Computed values

hybrid DFT (HSE06) run on Ti2Sn3O10 [P-421m] finished: calculated bandgap energy = 3.5 eV
DFT (r2SCAN) run on TlMoTi2 [P4/mmm] finished: shear modulus of elasticity = 60 GPa, E = 157 GPa